First-principles data

formula	symmetry	system	theory	remark	result
Ba4CaZn	P4/mmm	-	r²SCAN	-	mean atomic volume 51 Å3/atom
Y2RuIr3Ga4	P-4m2	-	r²SCAN	-	electronic density of states near the Fermi level (within about 0.4 eV) 0.468 states/eV per atom
La3Y3ScSe8	R-3m	point defect Y_La^0, cell size N_atoms = 30	r²SCAN	-	electronic density of states near the Fermi level (within about 0.4 eV) 0.513 states/eV per atom
Mg2YPd4Al	R-3m	(10-10)-oriented surface, 6.5 Å thick layer	HSE	-	computed bandgap energy 0.0 eV
LaFI2	-	Bi substituting for La in a sheet, 1 in 9	r2SCAN+rVV10	-	ionization energy 6.8 eV
Al2PAs	-	(110)-oriented film, ca. 8 Å thick, outermost arsenic exchanged for antimony	HSE	-	computed direct band gap 2.104 eV
MgYAu2	Fm-3m	point defect In_Mg, 1-in-8 replacement	HSE	-	substitution energy 0.0 eV
LaY5AsP5	P1	-	r²SCAN	-	electronic density of states near the Fermi level (within about 0.4 eV) 0.085 states/eV per atom; mixing enthalpy with respect to C2/m LaY5As6 and C2/m LaY5P6 2.239 meV per atom
CoPO4	Pnma	Mg substituting for Co, 1 in 8	GGA-PBEsol	not the ground state; doubtful: the moment doesn't fit the electron count, so bands are partly filled on this k-mesh	total spin magnetic moment of the cell 27.86 μB; largest local spin magnetic moment μ_spin 2.923 μB
BaIrNiAs2	I-4m2	(100)-oriented surface, 4.0 Å thick layer	HSE	-	workfunction 4.4 eV
Fr2PdSe2	Immm	point defect As_Se, 1-in-14 replacement	r2SCAN+D3(BJ)-ATM	-	computed HOMO-LUMO energy gap ΔEHL 0.451 eV
AgInSbS4	Imma	-	r2SCAN+D3(BJ)	-	mean atomic volume 23 Å3/atom
MgNi3	P63/mmc	(0001) surface, 6.2 Å film	GGA-PBEsol	-	workfunction 4.4 eV
KNa2Au3P2	R-3m	-	OFR2	-	reciprocal of the direction-averaged inverse hole effective mass 0.170 m0
CaCu6As2	P4/mmm	neutral As interstitial, 36-atom cell, from the pure elements	r2SCAN+D4	doubtful: it includes the strain energy of another functional's geometry	formation energy 1.0 eV
NbRh2Al	-	(110)-oriented film, ca. 8 Å thick, outermost aluminum exchanged for gallium	BEEF-vdW	-	workfunction 4.6 eV
Ti2VC3	I4/mmm	(100) surface, 9.0 Å film	GGA-PBEsol	-	surface energy per unit area 3.7 J/m²
Fe5Co2Pt2Ni	P4mm	-	r2SCAN+rVV10	-	electronic density of states near the Fermi level (within about 0.2 eV) 0.639 states/eV per atom; degree of spin polarisation around EF -59.33 %; largest local spin magnetic moment μ_spin 3.333 μB
NpH3	P-3m1	point defect V_H^0 (site 1 of 3), 48-atom supercell, H-rich conditions	HSE	doubtful: it includes the strain energy of another functional's geometry	formation energy -1.8 eV
NaLi2AgI4	I-42m	(100) surface, 13.2 Å film	DFT-LDA	-	EA 3.3 eV
In2Ga2S3Se3	R3	point defect S_Se^0, cell size N_atoms = 40	GGA-PBEsol	-	mean radial displacement of the defect's first coordination shell (positive outward) -0.077 Å; max. displacement of host atoms 0.183 Å
Ta3WRu2	Imma	(001)-oriented surface, 6.7 Å thick layer	HSE	-	workfunction 4.8 eV
WMo9Ge6	C2	-	r²SCAN	-	electronic density of states near the Fermi level (within about 0.4 eV) 0.639 states/eV per atom
Na2Tl3Br5	-	(100)-oriented film, approximately 13 Å thick, indexed in the unit cell of the ordered structure	GGA-PBEsol	-	EA 3.1 eV